DFT results

At the CHGNet 0.3.0 (machine-learned potential) level, A-type O3Y2 (No. 164) (+2% (10-10) biaxial strain) shows an E_strain of 2.335 meV/atom and an average of the two in-plane principal stresses (tension taken as positive) of 1.772 GPa.
According to r2SCAN+D3(BJ), ilmenite LiNbO3 (+1.2% (0001) biaxial strain) has an E_strain of 3.160 meV/atom and an average of the two in-plane principal stresses (tension taken as positive) of 3.868 GPa.
According to PBE+D3(BJ), ZnSiN2 (R3m) (+1.6% biaxial strain in the (0001) plane, other dimensions held) has an E_strain of 6.992 meV/atom and an average of the two in-plane principal stresses (tension taken as positive) of 6.628 GPa.
According to DFT (PBEsol), MgCdSn2O6 (Pmn21) (-1.5% biaxial strain in the (001) plane) has an E_strain of 5.354 meV/atom and an average of the two in-plane principal stresses (tension taken as positive) of -4.792 GPa.
According to SevenNet-l3i5+D3(BJ) (machine-learned potential), MgO2Sn (No. 74) (+0.5% axial strain in the [010] direction) has an E_strain of 0.228 meV/atom and a σ (uniaxial, tension positive) of 0.881 GPa.
At the MACE-MPA-0 (machine-learned potential) level, half-Heusler PdSnZr (-1.5% (111) biaxial strain) shows an E_strain of 6.207 meV/atom and an average of the two in-plane principal stresses (tension taken as positive) of -3.094 GPa.
According to DFT (PBEsol), Ge2SiN4 (P21/m) (+2% uniaxial strain along [100], other dimensions held) has an E_strain of 4.138 meV/atom and a σ (uniaxial, tension positive) of 6.298 GPa.
According to SevenNet-l3i5 (machine-learned potential), SiSn (P3m1) (-0.5% biaxial strain in the (0001) plane) has an E_strain of 0.402 meV/atom and an average of the two in-plane principal stresses (tension taken as positive) of -0.469 GPa.
At the DFT-LDA level, CuI (No. 129) (-1% axial strain in the [110] direction) shows an E_strain of 0.152 meV/atom and a σ (uniaxial, tension positive) of -0.027 GPa.
According to DFT (PBE), 33R-CSi (-0.5% axial strain in the [1-100] direction) has an E_strain of 0.382 meV/atom and a σ (uniaxial, tension positive) of -2.301 GPa.
At the MACE-MPA-0 (machine-learned potential) level, Al3AuHf2 (No. 166) (-1.2% (11-20) biaxial strain) shows an E_strain of 4.895 meV/atom and an average of the two in-plane principal stresses (tension taken as positive) of -3.787 GPa.
At the PET-OMat-S (machine-learned potential) level, Cd2Co3N2Ni3 (No. 47) (+4.5% axial strain in the [100] direction) shows an E_strain of 14.54 meV/atom and a σ (uniaxial, tension positive) of 8.881 GPa.
At the SevenNet-0 (machine-learned potential) level, C2Ge2PbSi3 (No. 6) (uniaxial ε_[001] = +2%, ε⊥ = 0) shows an E_strain of 2.689 meV/atom and a σ (uniaxial, tension positive) of 2.425 GPa.
According to SevenNet-l3i5 (machine-learned potential), PVZr (No. 62) (-1.5% (100) biaxial strain) has an E_strain of 5.771 meV/atom and an average of the two in-plane principal stresses (tension taken as positive) of -4.033 GPa.
At the CHGNet 0.3.0 (machine-learned potential) level, cubic BaO3Ti (under +5.4% shear between [110] and [001]) shows an E_strain of 11.31 meV/atom and a stress in shear of 5.140 GPa.
According to CHGNet 0.3.0 (machine-learned potential), CGe3Sn4 (No. 215) (+2.4% axial strain in the [111] direction) has an E_strain of 0.743 meV/atom and a σ (uniaxial, tension positive) of 0.361 GPa.
According to PET-OMat-S (machine-learned potential), FeB-type SiZr (under +2.25% shear between [010] and [100]) has an E_strain of 3.724 meV/atom and a stress in shear of 3.009 GPa.
According to DFT (PBEsol), InAl5N6 (Cm) (+2.4% biaxial strain in the (100) plane) has an E_strain of 13.25 meV/atom and an average of the two in-plane principal stresses (tension taken as positive) of 7.835 GPa.
At the DFT (PBEsol) level, ordered Hf0.5Zr0.25Ti0.25O2 (No. 6) (+4.5% (010) biaxial strain) shows an E_strain of 43.75 meV/atom and an average of the two in-plane principal stresses (tension taken as positive) of 13.18 GPa.
At the PET-MAD-S 1.6 (machine-learned potential) level, Ir3Pa (No. 221) (-1.2% (001) biaxial strain) shows an E_strain of 6.050 meV/atom and an average of the two in-plane principal stresses (tension taken as positive) of -4.820 GPa.
According to PET-OMat-S (machine-learned potential), hcp Re (-0.8% axial strain in the [1-100] direction) has an E_strain of 1.099 meV/atom and a σ (uniaxial, tension positive) of -2.978 GPa.
At the rigid-ion Morse (force field) level, CaO2Zn (No. 115) (+0.75% (001) biaxial strain) (remark: doubtful: it relaxed to a cell whose proportions differ from the given one's by over 8%) shows an E_strain of 1.309 meV/atom and an average of the two in-plane principal stresses (tension taken as positive) of 2.272 GPa.
According to MACE-MPA-0 (machine-learned potential), LaFePtGe2 (I-4m2) (+3% biaxial strain in the (001) plane, other dimensions held) has an E_strain of 18.17 meV/atom and an average of the two in-plane principal stresses (tension taken as positive) of 4.858 GPa.
According to DFT (r2SCAN), ordered CuGa0.5In0.5Se2 (No. 82) (-2.4% (001) biaxial strain) (remark: doubtful: it includes the strain energy of another functional's geometry) has an E_strain of 10.14 meV/atom.
According to DFT (r2SCAN), half-Heusler BiCoZr (-0.5% axial strain in the [001] direction) has an E_strain of 0.399 meV/atom and a σ (uniaxial, tension positive) of -1.190 GPa.
According to DFT (PBEsol), KLiTe (No. 129) (biaxially strained by +3% in the (001) plane, cell otherwise fixed) has an E_strain of 7.222 meV/atom and an average of the two in-plane principal stresses (tension taken as positive) of 1.306 GPa.
At the rigid-ion Morse (force field) level, ilmenite-type ZnGeO3 (R-3) (+1% biaxial strain in the (10-10) plane, other dimensions held) shows an E_strain of 2.572 meV/atom and an average of the two in-plane principal stresses (tension taken as positive) of 4.110 GPa.
According to DFT-LDA, chalcopyrite BCuS2 (+0.5% (001) biaxial strain) has an E_strain of 0.420 meV/atom and an average of the two in-plane principal stresses (tension taken as positive) of 0.991 GPa.
At the PET-MAD-S 1.6+D3(BJ) (machine-learned potential) level, Co3Li2NbO8 (No. 166) (uniaxial ε_[1-100] = -3%, ε⊥ = 0) shows an E_strain of 7.236 meV/atom and a σ (uniaxial, tension positive) of -8.293 GPa.
At the rev-vdW-DF2 level, In2AlPAs2 (Imm2) (+4.5% shear strain between [010] and [001]) shows an E_strain of 6.729 meV/atom and a stress in shear of 1.820 GPa.
According to PET-OMat-S (machine-learned potential), O5TiW (No. 38) (biaxially strained by -4.5% in the (100) plane, cell otherwise fixed) has an E_strain of 92.83 meV/atom and an average of the two in-plane principal stresses (tension taken as positive) of -27.83 GPa.
According to Tersoff (force field), C2Si3 (Cm) (-3.6% uniaxial strain along [100]) has an E_strain of 23.68 meV/atom and a σ (uniaxial, tension positive) of -17.46 GPa.